Task: estimate the rev-vdW-DF2 result for a 3-atom Cu cluster adsorbed on Cl-passivated Si(100)-2×1, one Cl bonded to every dimer atom (lowest form found, unreacted with the surface) (remark: the same calculation in r2SCAN+rVV10 missed its lab check; an atom lies within the surface; rests on an intact structure that is metastable against reacting with the surface; the flat form isn't level).
Answer: energy gain per atom on clustering of isolated adatoms (positive if clustering is favourable) 0.55 eV, energy required to detach a single atom from the cluster onto the bare surface as an isolated adatom 0.85 eV, energy per metal atom referenced to the bulk phase of the metal 1.29 eV and cluster binding energy per atom with respect to atoms in vacuum (> 0 if bound) 2.30 eV

Q: What does HSE06+D3(BJ)//r²SCAN+rVV10 give for a 4-atom ruthenium cluster supported on hydroxylated α-Al₂O₃(0001) bearing 15.3 bridging OH per square nanometre (lowest form found, unreacted with the surface) (remark: the same calculation in r2SCAN+rVV10 missed its lab check; rests on an intact structure that is metastable against reacting with the surface; its magnetic state differs between methods; the flat form isn't level)?
A: The energy gain per atom on clustering of isolated adatoms (positive if clustering is favourable) is 1.68 eV.

Task: estimate the GGA-PBEsol result for a 4-atom Ti cluster on monolayer WS2 (lowest form found, unreacted with the surface) (remark: the same calculation in r2SCAN+rVV10 missed its lab check).
Answer: energy gain per atom on clustering of isolated adatoms (positive if clustering is favourable) 1.57 eV, energy per metal atom referenced to the bulk phase of the metal 1.74 eV and cluster binding energy per atom with respect to atoms in vacuum (> 0 if bound) 4.08 eV

Q: What does GGA-PBEsol give for the Cu2 cluster on a (101)-oriented α-cristobalite SiO₂ substrate with an areal density of 4.9 Si-CH₃/nm² (lowest form found, unreacted with the surface) (remark: the same calculation in r2SCAN+rVV10 missed its lab check)?
A: The energy gain per atom on clustering of isolated adatoms (positive if clustering is favourable) is 1.29 eV, the energy required to detach a single atom from the cluster onto the bare surface as an isolated adatom is 2.58 eV, the energy per metal atom referenced to the bulk phase of the metal is 2.44 eV and the cluster binding energy per atom with respect to atoms in vacuum (> 0 if bound) is 1.64 eV.

Q: What does r²SCAN+rVV10 give for Ni_3 on TiN(111):O, with O in all sites of the next N layer (lowest form found, unreacted with the surface) (remark: this method missed its lab check; an idealized termination)?
A: The energy gain per atom on clustering of isolated adatoms (positive if clustering is favourable) is 0.48 eV, the energy per metal atom referenced to the bulk phase of the metal is 1.86 eV and the cluster binding energy per atom with respect to atoms in vacuum (> 0 if bound) is 2.99 eV.

Task: estimate the rev-vdW-DF2 result for Ni6 cluster adsorbed on monolayer MoS₂ (lowest form found, unreacted with the surface) (remark: the same calculation in r2SCAN+rVV10 missed its lab check).
Answer: energy gain per atom on clustering of isolated adatoms (positive if clustering is favourable) 0.13 eV, energy required to detach a single atom from the cluster onto the bare surface as an isolated adatom 0.21 eV, energy per metal atom referenced to the bulk phase of the metal 1.32 eV, splitting energy into 4-atom + 2-atom adsorbed clusters 0.35 eV and splitting energy into 3-atom + 3-atom adsorbed clusters 0.29 eV

Task: estimate the r²SCAN+rVV10 result for a 3-atom Ti cluster on Ru(0001) (lowest form found, unreacted with the surface) (remark: this method missed its lab check).
Answer: energy gain per atom on clustering of isolated adatoms (positive if clustering is favourable) -0.05 eV, energy required to detach a single atom from the cluster onto the bare surface as an isolated adatom -0.02 eV, energy per metal atom referenced to the bulk phase of the metal -0.95 eV and cluster binding energy per atom with respect to atoms in vacuum (> 0 if bound) 5.83 eV